formula & symmetry & system & method & remark & result \\
\hline
SiMe3Cl adsorbed on graphite(0001) & - & coverage 0.77 per nm², intact & r²SCAN+rVV10 & - & adsorbate net charge from Bader analysis 0.00 e; Φ(with adsorbate) − Φ(without adsorbate) -0.23 eV \\
H at an interstitial site near the interface between (001)-oriented bixbyite In₂O₃ and an amorphous Al₂O₃ overlayer & - & 1.2 Å into the amorphous Al2O3 from interface 1, bonded to 1 O at charge +1, bonded to 2 In at charge -1 & HISS & one site in one model; one charge is only metastable; its depth differs with its charge; the same calculation in HSE06 missed its lab check & E(+1/-1) − E_V in bixbyite In₂O₃ 4.41 eV \\
amorphous In-Ga mixed oxide with a molar In-to-Ga ratio of 1:5 & - & Ga atom (bonded to 5 O; to 4 O without the defect; 3.85 Å from the defect) at an O vacancy (charge 0; the missing O was bonded to 3 Ga; nearest metals Ga at 1.4 Å, Ga at 1.8 Å, Ga at 2.2 Å, Ga at 3.4 Å and Ga at 3.4 Å) & LAK on r²SCAN geometries & such values missed their lab check; a learned potential made the glass & nuclear quadrupole coupling constant C_Q of ⁷¹Ga -22.5 MHz \\
Si₂H₆* dissociation to SiH₃SiH₂* + H* on the (111) face of Si-terminated CoSi₂ carrying 5.4 SiCl per nm² & - & 1.12 nm² cell & harmonic transition-state theory on r²SCAN+rVV10//rev-vdW-DF2 & the same calculation in rev-vdW-DF2 missed its lab check on clean surfaces' barriers; an adsorbed state may be short-lived & log10 k_b (s⁻¹ per site, unit coverages) at 300 °C -0.6 \\
surface reaction CH₃C(O)CHC(CH₂)O* → CH₃CCHC(CH₂)O* + O* over θ-CuAl₂(101) (Al/Cu termination) & - & - & optB88-vdW//rev-vdW-DF2 & not checked against measurements & Δ_rE for separately adsorbed species -1.05 eV \\
the gas-phase dissociation GeMe2(tBu) → GeMe(tBu) + CH3 & - & - & CCSD(T)//ωB97X-D3(BJ) & not checked against measurements & ΔE_diss(0 K) 2.14 eV \\
nucleophilic cleavage by F⁻ of the Si–N bond in the Si(NH₂)₃-NH₂ cluster model of Si3N4 in aqueous media & - & 2 further explicit waters, etchant at 1 mol/L, associative path & DLPNO-CCSD(T)/CBS//B3LYP-D4 plus ωB97M-V/SMD solvation & this method missed its lab check; ωB97M-V's Si-N barriers are far below those from measured etch rates & overall free-energy barrier ΔG‡ (25 °C, largest climb from the reactants or any earlier minimum) 68.8 kJ/mol; log10 of the pseudo-first-order Eyring rate constant per bond in s⁻¹ at 25 °C and 1 mol/L etchant 0.7 \\
ferroelectric orthorhombic hafnium oxide & - & fluorine–scandium defect pair (FO–ScHf), charge -1, spin 1/2, on the O site with 3 Hf at a mean 2.10 Å, about C1 symmetry, nucleus: Hf with 7 O at 2.04 to 2.26 Å, 3.25 Å from the atom with the most spin & hybrid DFT (HSE06) & hardly checked against measurements for such a metal; this charge is never the stable one; the electron may be partly the host's own; the orbital term is left out, and may be large; the isotropic part lacks core polarization & isotropic component of the ¹⁷⁷Hf hyperfine tensor -0.52 MHz; ¹⁷⁷Hf anisotropic hyperfine parameter b (A∥ = a + 2b) 8.30 MHz \\
elementary step RhO(hfac)* ⟶ Rh(hfac)* + O* on Rh(100) & - & hfac: hexafluoroacetylacetonate & optB88-vdW//rev-vdW-DF2 & this method puts whole depositions too far uphill; a bond is so stretched that an adsorbate may be little more than its pieces & Δ_rE for separately adsorbed species 0.15 eV \\
amorphous In-Ga-Zn-O (In:Ga:Zn = 2:1:3) & - & O atom (of a hydroxyl; neighbours Ga at 1.91 Å (which has 4 O), Zn at 2.23 Å (5 O), In at 2.30 Å (6 O); H at 1.012 Å; 1.01 Å from the defect) at interstitial H (charge +1; as a hydroxyl; nearest metals Ga at 2.2 Å, Zn at 2.4 Å, Zn at 2.6 Å, Ga at 2.9 Å and In at 2.9 Å) & LAK with a full core hole on r²SCAN geometries & such values missed their lab check; a learned potential made the glass & O K-edge absorption onset shift relative to the same atom without the defect 1.82 eV; change in oxygen K-edge X-ray absorption centroid energy from that of the same atom without the defect 0.87 eV \\
reactant complex of the gas-phase abstraction Cu(acac)2 + O → Cu(CH3C(O)CHC(CH2)O)(acac) + OH & - & quartet; acac: acetylacetonate & ωB97X-D3(BJ) & - & entropy difference ΔS vs. free reactants (298 K, 1 bar) -95.9 J/(mol K); Hirshfeld partial charge summed over the first reactant's atoms 0.02 e; net spin population on the first reactant fragment 1.06 \\
InGaZnO₄ (space group R3m) doped with 1.4×10²¹ cm⁻³ As on 11.1% of the Zn sites & - & crystal with Ga and Zn in separate layers, periodic array of neutral dopants, at the undoped r2SCAN lattice, site symmetry 1, no spin-orbit coupling & HSE06 on r²SCAN geometries & not checked against measurements; another form is close in energy, and other methods may prefer it & E_F − E_CBM 1.162 eV \\
cubic scandium oxide & Ia3̄, #206 & nickel on the scandium site (NiSc), on the 8a site with 6 O neighbours at a mean 2.12 Å & DD-RSH-CAM & less sure for a partly filled d or f shell; the host's gap may be too wide; this method missed its lab check & (-1/0) thermodynamic transition level above the valence band edge 2.02 eV; (-1/0) thermodynamic transition level below the conduction band edge 5.25 eV \\
(benzene)(1,3-cyclohexadiene)ruthenium adsorbed on bare W(110) & - & coverage 0.88 per nm², intact & r²SCAN+rVV10 & partly dissociated, with a bond stretched by over 18% & adsorbate net charge from Bader analysis -2.32 e; Φ(with adsorbate) − Φ(without adsorbate) -1.40 eV \\
rhombohedral perovskite lanthanum aluminate & - & missing aluminum atom (VAl), net spin 1 μB at charge -2 and 0 μB at charge -3 & DD-r²SCAN & one charge is never the lowest (negative U); the carrier changes its orbital on the way; from an extrapolated curve; such barriers missed their lab check, and real ones can be far lower & classical activation energy for hole capture at charge -3, from the CC diagram 0.01 eV \\
clean AlN(101̄0) surface & - & Cl atom (bonded to Cl, and to Al of the surface) of intact adsorbed Cl2, coverage 1.08 per nm² & r²SCAN on r²SCAN+rVV10 geometries & at best metastable, as a reacted form is lower & ground-state Bader charge of Cl -0.22 e \\
Cu & Fm-3m & cleavage through a sheet of Hf on Cu sites in the (100) plane, 3.92 Hf per nm² or 1 per 4 primitive cells of the plane, neutral cell, cut between atomic planes 1.79 Å apart & DFT (r2SCAN) & not checked against measurements & ideal work of separation to form two relaxed surfaces 3.44 J/m² \\
pentatitanium trisilicide & P6₃/mcm, #193 & interstitial helium (Heᵢ), most stable site, He next to 3 Ti, He taken from He gas & r²SCAN+rVV10 on rescaled r²SCAN geometries & not checked against measurements & heat of solution without zero-point correction 2.24 eV; E_sol incl. r2SCAN ZPE 2.32 eV \\
fluorinated silica glass (SiOF) at 7 at.% F (simulated as Si₃₆F₈O₆₈) & - & reaction Si-O + H2S → Si-SH + H-O of one molecule with one Si-O bond, at one 1.59 Å bond picked as typical, with the attacked Si bonded to 1 F and 3 O, and the leaving O to 2 Si at an angle of 153° to the bond & r²SCAN on r²SCAN+rVV10 geometries & not checked against measurements; the glass is a bond-switching model & E(pre-reaction complex) − E(empty glass) − E(free molecule) 0.01 eV \\
gaseous Ge(OH)(dmamp) & - & name: (1-dimethylamino-2-methyl-2-propoxo)(hydroxo)germanium & binary-encounter-Bethe (BEB) theory on G0W0 levels//ωB97X-D3(BJ) & this method missed its lab check & total electron-impact ionization cross section at the peak 27.1 Å² \\
AlSb (space group F-43m) doped with Se to 1.1×10²¹ cm⁻³ (6.25% substitution of Sb) & - & periodic array of neutral dopants, at the undoped r2SCAN+rVV10 lattice & DFT (r2SCAN) & not checked against measurements; rough, as the carriers share unlike valleys & average linear lattice strain if the cell were allowed to relax -0.350 %; doping-induced linear strain coefficient β (ε = βN) -3.27 Å3; computed shift in band-gap energy when only the dopants' lattice strain is included -0.014 eV \\
c-boron nitride & - & vanadium on the boron site, charge -1, spin 3/2, about C3v symmetry, nucleus: N with 4 B at 1.56 to 1.59 Å, 3.01 Å from the atom with the most spin, mean of 3 alike & hybrid DFT (HSE06) & - & ¹⁴N Fermi contact hyperfine constant 2.51 MHz; axial part b of the ¹⁴N hyperfine interaction (A∥ = a_iso + 2b) 0.19 MHz; ¹⁴N nuclear quadrupole coupling constant 0.21 MHz; EFG asymmetry parameter η 0.72; ∫(ρ↑ − ρ↓) dV over the atom's Voronoi cell 0.004 electrons; l = 0 projected spin population in the atom's PAW sphere 0.002 electrons \\
amorphous TiSi2O6 & - & one Kr atom, at one cell's bottleneck, in a ring of 1 Ti, 7 Si and 8 O atoms, centred 1.77 Å from the nearest atom of the undisturbed glass, closest contact Kr to O 2.76 Å & PBE0-D3(BJ) on r²SCAN+rVV10 geometries & not checked against measurements; a learned potential made the glass & bottleneck energy of the easiest permeation path through the glass, relative to the permeant in vacuum 1.84 eV; E_TS − E_min for diffusion (TS: highest point of the easiest path through the glass, min: lowest-energy site) 2.03 eV \\
the reaction 2 Ni(EtCp)2(g) + 3 AlI3(g) + 5/2 H2(g) → Ni2Al3(s) + 4 cyclo[C(CHCH3)CHCHCHCH](g) + 9 HI(g) & - & - & r²SCAN+rVV10//rev-vdW-DF2 & this method missed its lab check, putting depositions too far uphill & ΔE_elec of reaction 9.49 eV; thermodynamic driving force as ΔG of reaction at 200 °C, each gas at 1 bar 4.98 eV; thermodynamic driving force as ΔG of reaction at 300 °C, each gas at 1 bar 4.21 eV; thermodynamic driving force as ΔG of reaction at 400 °C, each gas at 1 bar 3.43 eV \\
amorphous In-Ga-Zn-O (In:Ga:Zn = 1:4:1) & - & Ga atom (bonded to 4 O at 1.80 to 1.86 Å), defect-free, quenched sample 6 & LAK on r²SCAN geometries & such values missed their lab check; a learned potential made the glass & nuclear quadrupole coupling constant C_Q of ⁷¹Ga -17.7 MHz \\
ZrSi2 & Cmcm & Bi on Si's site, the lowest of the inequivalent sites, rich limits set by the pure elements or spontaneous vacancies, ignoring other compounds & DFT (r2SCAN) & not checked against measurements & Bi impurity formation energy in the Zr-rich limit, referenced to bulk Bi 1.05 eV; Bi impurity formation energy in the Si-rich limit, referenced to bulk Bi 1.84 eV \\
In₂O₃ (amorphous) & - & O atom (neighbours In at 2.11 Å (which has 5 O), In at 2.14 Å (5 O), In at 2.33 Å (6 O), In at 2.39 Å (6 O); 2.53 Å from the defect) at an O vacancy (charge +2; the missing O was bonded to 3 In; nearest metals In at 2.3 Å, In at 2.3 Å, In at 2.6 Å, In at 3.0 Å and In at 3.5 Å) & r²SCAN with half a core hole & such values missed their lab check; a learned potential made the glass; includes a lasting rearrangement of the glass & O K-edge absorption onset shift relative to the same atom without the defect -0.58 eV; change in oxygen K-edge X-ray absorption centroid energy from that of the same atom without the defect 0.05 eV \\
short-circuited TiN(111)/wz-Al₀.₆₇Sc₀.₃₃N(0001)/TiN(111) heterostructure with each electrode terminated by its Ti plane & - & 8 cation planes thick, ordered alloy with zigzag chains of the rarer cation, rock-salt TiN strained to fit the film, abrupt single-domain model, polarized from bottom to top, with one added N atom in the layer of cation plane 3 from the bottom, one per 55 Å², neutral cell, planes counted from the interface that the polarization points away from & r²SCAN+rVV10 & not checked against measurements; the electrode is strained by up to 5.6% & mean QTAIM charge of the cations in cation plane 7 2.22 e; mean QTAIM charge of the cations in cation plane 8 1.76 e \\
β-Si₃N₄(0001) covered with NH₂ (6.0 nm⁻²) and NH (6.0 nm⁻²) & - & gain peak (mostly the antisymmetric N-H stretch of hydrogen-bonded NH2 bonded to Hf and Si) in the infrared difference spectrum (after less before, reacting groups only, field normal to the surface, 20 cm-1 line width) of the step N-H* + HfCl4 → N-HfCl3* + HCl, 1.5 nm² cell & r²SCAN+rVV10 & not checked against measurements; the product may have lower forms & IR band strength gained per cell, quoted for a single line with the same peak height 23 km/mol \\
oxygen vacancy (V_O) in the vicinity of the SiO₂/Si(110) interface & - & 0.7 Å into the amorphous SiO2 from interface 1, total charge 0, reaction: Si-Si + H2 → Si-H + H-Si & RPBE + transition-state theory with a kT/h prefactor & one path at one site in one model; may include a change elsewhere in the stack; not checked against measurements & log10 of the forward rate constant (s⁻¹) from the ZPE-corrected barrier at 125 °C -6.0; log10 of the forward rate constant (s⁻¹) from the ZPE-corrected barrier at 400 °C 1.9; log10 k_r (s⁻¹, ZPE-corrected, T = 125 °C) -13.3; log10 k_r (s⁻¹, ZPE-corrected, T = 400 °C) -2.4 \\
gaseous Ga(NEtMe)2 & - & name: bis(ethylmethylamido)gallium & binary-encounter-Bethe (BEB) theory on G0W0 levels//ωB97X-D3(BJ) & not checked against measurements & E(σ_max) for electron-impact ionization 73 eV \\
diamond cubic silicon & - & zinc–silicon defect pair (Zn_{Si}–Siᵢ), net spin 0 μB at charge +2 and 1 μB at charge +1 & HISS & it has rearranged away from the named sites; such values missed their lab check & free-to-bound emission linewidth at 0 K (electron capture in charge state +2) 0.05 eV; emission linewidth at 0 K for hole capture by the +1 charge state 0.05 eV \\